Calculated properties

| compound | symmetry | functional | result | observed |
|---|---|---|---|---|
| rhombohedral CaVO$_2$ | No. 166 | r2SCAN+U | density 4.40 g/cm3; decomposition energy (negative if stable) 26 meV atom⁻¹ | - |
| HgCdPCl | Pmma | r2SCAN+rVV10 | density 5.74 g/cm3; decomposition energy (negative if stable) 52 meV atom⁻¹; cohesive energy of the solid 2.29 eV/atom | - |
| cubic tricopper arsenide | No. 221 | DFT-r2SCAN | density 8.66 g/cm3; decomposition energy (negative if stable) 46 meV atom⁻¹; cohesive energy of the solid 3.60 eV/atom; DOS at the Fermi level 0.28 per eV per atom | Cu3As (cubic, I-43d): density = 8 g/cm³ |
| orthorhombic CsCu$_5$Se$_3$ | No. 51 | DFT-r2SCAN | density 6.16 g/cm3; decomposition energy (negative if stable) 10 meV atom⁻¹; cohesive energy of the solid 3.50 eV/atom | - |
| rhombohedral MnCo$_5$Al$_4$ | No. 166 | DFT-r2SCAN | density 6.66 g/cm3; decomposition energy (negative if stable) 12 meV atom⁻¹; cohesive energy of the solid 4.58 eV/atom; DOS at the Fermi level 0.46 per eV per atom | - |
| trigonal Li$_6$Au$_2$Zn | No. 164 | DFT-r2SCAN | density 6.15 g/cm3; cohesive energy of the solid 2.32 eV/atom; DOS at the Fermi level 0.329 per eV per atom | - |
| CaYCuAs2 | P63mc | DFT-r2SCAN | density 5.19 g/cm3; decomposition energy (negative if stable) 25 meV atom⁻¹; cohesive energy of the solid 4.44 eV/atom; DOS at the Fermi level 0.02 per eV per atom | - |
| hexagonal Mg$_2$PtGa | No. 194 | DFT-r2SCAN | density 7.35 g/cm3; decomposition energy (negative if stable) -77 meV atom⁻¹; cohesive energy of the solid 3.69 eV/atom; DOS at the Fermi level 0.26 per eV per atom | - |